GGA-PBEsol gives CdGa₂SiAs₄ [I4̄2m] a hole mass (harmonic mean over directions) of 0.068 m_e, a shear modulus (Hill average) of 37.72 GPa, a Young's modulus (Hill average) of 95.46 GPa, an elastic constant C11 of 104.0 GPa and an elastic constant C12 of 49.34 GPa.
r²SCAN gives Hg₄SSe₂Te [P2/m] (remark: doubtful) a density of states within about 0.2 eV of the Fermi level of 0.473 states/eV per atom.
GGA-PBEsol gives Ba2MgIn3 [Cm] (-1.5% biaxial strain in the (001) plane) a lowest optical phonon at the zone centre (negative if imaginary) of 57.66 cm⁻¹.
LDA predicts that CsK₃AuCl₃ [Pm3̄m] has a shear modulus (Hill average) of 8.68 GPa, a Young's modulus (Hill average) of 22.78 GPa, an elastic constant C11 of 49.19 GPa, an elastic constant C12 of 5.71 GPa, an elastic constant C44 of 4.17 GPa and a highest zone-centre vibration of the computed cell of 179.6 cm⁻¹.